First-principles data

AlNaK2Sb2 in Ibam | r2SCAN+rVV10 | elastic constant (C11): 37.9 GPa | elastic constant (C12): 15.8 GPa | elastic constant (C13): 10.0 GPa | elastic constant (C22): 37.1 GPa | elastic constant (C23): 14.8 GPa | elastic constant (C33): 45.0 GPa